DFT results

Zr4AlN2 [Cmcm] by DFT (r2SCAN) -> heat of formation -1.30 eV/atom
Sr$_6$SiGeO$_2$ [Pmn2$_1$, no. 31] by DFT-PBEsol -> heat of formation -1.44 eV/atom